DFT results

rev-vdW-DF2 predicts that subsurface interstitial F under the Si-terminated tetragonal MoSi2(112) surface (the most weakly bound atom of an adsorbed layer of 4.8 F atoms/nm² (4 per cell), with the others left on the surface, most stable site 2.15 to 4.3 Å deep) (remark: this method missed its lab check on pure metals; metastable, as a structure with a displaced host atom lies lower) has a relative energy (on-surface fluorine taken as zero) of 5.47 eV.

r2SCAN+rVV10 on rescaled rev-vdW-DF2 geometries predicts that subsurface interstitial F under the stepped Mo(321) surface (the most weakly bound atom of an adsorbed layer of 5.4 F atoms/nm² (3 per cell), with the others left on the surface, most stable site 2.15 to 4.3 Å deep) (remark: the same calculation in rev-vdW-DF2 missed its lab check on pure metals) has a relative energy (on-surface fluorine taken as zero) of 6.08 eV.